DFT results

| formula | symmetry | system | functional | remark | specific surface energy [J m⁻²] |
|---|---|---|---|---|---|
| orthorhombic ScNbSi$_{2}$ | Pmn2$_{1}$ | (100) slab, 5.5 Å film | DFT-LDA | doubtful: it includes the strain energy of another functional's geometry | 2.15 |